{"formula": "CrWN2", "sg": "Amm2, no. 38", "xc": "r2SCAN", "mean Bader charge on chromium atoms [e]": 1.22, "mean Bader charge on tungsten atoms [e]": 1.87, "mean Bader charge on nitrogen atoms [e]": -1.54}
{"formula": "Hf4Ir3Pd", "sg": "Pm, no. 6", "xc": "r2SCAN", "mean Bader charge on hafnium atoms [e]": 1.74, "mean Bader charge on iridium atoms [e]": -1.88, "mean Bader charge on palladium atoms [e]": -1.29}
{"formula": "AmMg3P3", "sg": "P6_3/mmc, no. 194", "xc": "r2SCAN", "mean Bader charge on americium atoms [e]": 1.48, "mean Bader charge on magnesium atoms [e]": 1.62, "mean Bader charge on phosphorus atoms [e]": -2.11}
{"formula": "C14H10N4", "sg": "P-1, no. 2", "xc": "r2SCAN+rVV10", "mean Bader charge on carbon atoms [e]": 0.13, "mean Bader charge on hydrogen atoms [e]": 0.10, "mean Bader charge on nitrogen atoms [e]": -0.71}
{"formula": "PuWC2", "sg": "Pnma, no. 62", "xc": "r2SCAN", "mean Bader charge on plutonium atoms [e]": 1.65, "mean Bader charge on tungsten atoms [e]": 1.55, "mean Bader charge on carbon atoms [e]": -1.60}
{"formula": "CsSrSbCl6", "sg": "P312", "xc": "r2SCAN+rVV10", "mean Bader charge on cesium atoms [e]": 0.90, "mean Bader charge on strontium atoms [e]": 1.63, "mean Bader charge on antimony atoms [e]": 1.71, "mean Bader charge on chlorine atoms [e]": -0.71}
{"formula": "Sc2Ni2Ga", "sg": "Immm, no. 71", "xc": "r2SCAN", "mean Bader charge on scandium atoms [e]": 1.51, "mean Bader charge on nickel atoms [e]": -1.18, "mean Bader charge on gallium atoms [e]": -0.67}
{"formula": "MnIrGa", "sg": "Pnma", "xc": "r2SCAN", "mean Bader charge on manganese atoms [e]": 0.78, "mean Bader charge on iridium atoms [e]": -1.26, "mean Bader charge on gallium atoms [e]": 0.48}
{"formula": "MnPd3Pt", "sg": "Cmcm, no. 63", "xc": "r2SCAN", "mean Bader charge on manganese atoms [e]": 0.97, "mean Bader charge on palladium atoms [e]": -0.22, "mean Bader charge on platinum atoms [e]": -0.33}
{"formula": "Ti3Pt2Ga", "sg": "P4/mmm", "xc": "r2SCAN", "mean Bader charge on titanium atoms [e]": 1.29, "mean Bader charge on platinum atoms [e]": -1.43, "mean Bader charge on gallium atoms [e]": -1.02}
{"formula": "YNiGa", "sg": "P-62m", "xc": "r2SCAN", "mean Bader charge on yttrium atoms [e]": 1.58, "mean Bader charge on nickel atoms [e]": -1.13, "mean Bader charge on gallium atoms [e]": -0.45}
{"formula": "Pt2AuGe4", "sg": "R-3m, no. 166", "xc": "r2SCAN", "mean Bader charge on platinum atoms [e]": -0.91, "mean Bader charge on gold atoms [e]": -0.40, "mean Bader charge on germanium atoms [e]": 0.56}
{"formula": "ScMgTi", "sg": "P4/nmm, no. 129", "xc": "r2SCAN", "mean Bader charge on scandium atoms [e]": 0.95, "mean Bader charge on magnesium atoms [e]": -0.28, "mean Bader charge on titanium atoms [e]": -0.67}
{"formula": "KMo3Te3", "sg": "P6_3/m, no. 176", "xc": "r2SCAN+rVV10", "mean Bader charge on potassium atoms [e]": 0.80, "mean Bader charge on molybdenum atoms [e]": 0.48, "mean Bader charge on tellurium atoms [e]": -0.74}
{"formula": "Ba2Zn2Bi3", "sg": "Cmcm, no. 63", "xc": "r2SCAN+rVV10", "mean Bader charge on barium atoms [e]": 1.22, "mean Bader charge on zinc atoms [e]": 0.02, "mean Bader charge on bismuth atoms [e]": -0.83}
{"formula": "Nd7AsBr12", "sg": "R-3, no. 148", "xc": "r2SCAN+rVV10", "mean Bader charge on neodymium atoms [e]": 1.63, "mean Bader charge on arsenic atoms [e]": -2.25, "mean Bader charge on bromine atoms [e]": -0.76}
{"formula": "LaZn3As3", "sg": "P6_3/m, no. 176", "xc": "r2SCAN+rVV10", "mean Bader charge on lanthanum atoms [e]": 1.68, "mean Bader charge on zinc atoms [e]": 0.51, "mean Bader charge on arsenic atoms [e]": -1.07}
{"formula": "VFe5Al4", "sg": "P4/mmm", "xc": "r2SCAN", "mean Bader charge on vanadium atoms [e]": 1.00, "mean Bader charge on iron atoms [e]": -1.24, "mean Bader charge on aluminum atoms [e]": 1.30}
{"formula": "6H-BaFeO3", "sg": "P63/mmc", "xc": "r2SCAN+U", "mean Bader charge on barium atoms [e]": 1.60, "mean Bader charge on iron atoms [e]": 1.93, "mean Bader charge on oxygen atoms [e]": -1.18}
{"formula": "Sc5Zr", "sg": "P-62m, no. 189", "xc": "r2SCAN", "mean Bader charge on scandium atoms [e]": 0.71, "mean Bader charge on zirconium atoms [e]": -3.34}
{"formula": "ZrIr2Zn", "sg": "Fm-3m, no. 225", "xc": "r2SCAN", "mean Bader charge on zirconium atoms [e]": 1.81, "mean Bader charge on iridium atoms [e]": -1.15, "mean Bader charge on zinc atoms [e]": 0.48}
{"formula": "TiP2O7", "sg": "P2_1/c, no. 14", "xc": "r2SCAN", "mean Bader charge on titanium atoms [e]": 2.50, "mean Bader charge on phosphorus atoms [e]": 3.91, "mean Bader charge on oxygen atoms [e]": -1.47}
{"formula": "WTeS", "sg": "F-43m, no. 216", "xc": "r2SCAN", "mean Bader charge on tungsten atoms [e]": 1.14, "mean Bader charge on tellurium atoms [e]": -0.37, "mean Bader charge on sulfur atoms [e]": -0.78}
{"formula": "SrMo2(PO4)3", "sg": "P-1", "xc": "r2SCAN+U", "mean Bader charge on strontium atoms [e]": 1.73, "mean Bader charge on molybdenum atoms [e]": 2.33, "mean Bader charge on phosphorus atoms [e]": 3.90, "mean Bader charge on oxygen atoms [e]": -1.51}
{"formula": "CeY2In3Te6", "sg": "C2/m, no. 12", "xc": "r2SCAN+rVV10", "mean Bader charge on cerium atoms [e]": 1.66, "mean Bader charge on yttrium atoms [e]": 1.83, "mean Bader charge on indium atoms [e]": 0.56, "mean Bader charge on tellurium atoms [e]": -1.17}
{"formula": "EuCo2(AsO4)2", "sg": "R-3, no. 148", "xc": "r2SCAN+U", "mean Bader charge on europium atoms [e]": 1.71, "mean Bader charge on cobalt atoms [e]": 1.44, "mean Bader charge on arsenic atoms [e]": 2.76, "mean Bader charge on oxygen atoms [e]": -1.26}
{"formula": "Sc4Ge2C", "sg": "I4/mmm, no. 139", "xc": "r2SCAN", "mean Bader charge on scandium atoms [e]": 1.60, "mean Bader charge on germanium atoms [e]": -2.09, "mean Bader charge on carbon atoms [e]": -2.21}
{"formula": "RbPbGaTe3", "sg": "Cmcm, no. 63", "xc": "r2SCAN+rVV10", "mean Bader charge on rubidium atoms [e]": 0.80, "mean Bader charge on lead atoms [e]": 0.78, "mean Bader charge on gallium atoms [e]": 0.65, "mean Bader charge on tellurium atoms [e]": -0.74}
{"formula": "SrVO2(PO4)", "sg": "P2_1/c, no. 14", "xc": "r2SCAN", "mean Bader charge on strontium atoms [e]": 1.72, "mean Bader charge on vanadium atoms [e]": 2.32, "mean Bader charge on phosphorus atoms [e]": 3.87, "mean Bader charge on oxygen atoms [e]": -1.32}
{"formula": "Y6RhBi2", "sg": "P-62m, no. 189", "xc": "r2SCAN+rVV10", "mean Bader charge on yttrium atoms [e]": 1.27, "mean Bader charge on rhodium atoms [e]": -3.35, "mean Bader charge on bismuth atoms [e]": -2.13}
{"formula": "FeNiRh2", "sg": "P4/mmm, no. 123", "xc": "r2SCAN", "mean Bader charge on iron atoms [e]": 0.71, "mean Bader charge on nickel atoms [e]": 0.08, "mean Bader charge on rhodium atoms [e]": -0.39}
{"formula": "Zr4Rh3Cu", "sg": "Pmmm, no. 47", "xc": "r2SCAN", "mean Bader charge on zirconium atoms [e]": 1.52, "mean Bader charge on rhodium atoms [e]": -1.65, "mean Bader charge on copper atoms [e]": -1.10}